Calculated properties

Within r2SCAN+rVV10, from the Fermi surface, BaPd2Al [Pmmn] is found to have a ⟨ωp⟩ of 4.12 eV.
In11S16 [P-4m2] was studied in r2SCAN+rVV10, from the Fermi surface, where its ⟨ωp⟩ equals 2.02 eV.
Sb3Te2Se2 [C2/m] was studied in r2SCAN+rVV10, from the Fermi surface, where its ⟨ωp⟩ equals 4.35 eV.
Within r2SCAN, from the Fermi surface, Ti3Ru [Immm] is found to have a ⟨ωp⟩ of 3.94 eV.
CuIn4 [Im-3m] was studied in r2SCAN+rVV10, from the Fermi surface, where its ⟨ωp⟩ equals 8.19 eV.
Within r2SCAN, from the Fermi surface, WRh [Pmma] is found to have a ⟨ωp⟩ of 6.73 eV.
Within r2SCAN, from the Fermi surface, Ni4Be3Si [R-3m] is found to have a ⟨ωp⟩ of 5.86 eV.
Y4Sb3Se [Cmmm] was studied in r2SCAN, from the Fermi surface, where its ⟨ωp⟩ equals 3.57 eV.
Ti3Ag2 [I4/mmm] was studied in r2SCAN, from the Fermi surface, where its ⟨ωp⟩ equals 2.30 eV.
Within r2SCAN, from the Fermi surface, CaPd4Si3 [P21/m] is found to have a ⟨ωp⟩ of 3.60 eV.
V5SiB2 T2 phase was studied in r2SCAN, from the Fermi surface, where its ⟨ωp⟩ equals 3.04 eV.
Au2Cd3 [I4/mmm] was studied in r2SCAN, from the Fermi surface, where its ⟨ωp⟩ equals 8.20 eV.